First-principles data

1. near-interfacial H_i defect in an a-ZrO₂/a-Al₂O₃ stack, 2.8 Å into the amorphous ZrO2 from interface 1, bonded to 1 O at charge +1, bonded to 2 Zr at charge -1: HISS (remark: one site in one model; shallow levels aren't counted; its depth differs with its charge) thermodynamically stable charge state with EF at the valence band maximum of amorphous ZrO₂ 1 e, defect charge state with the Fermi level at the conduction band edge of amorphous ZrO₂ -1 e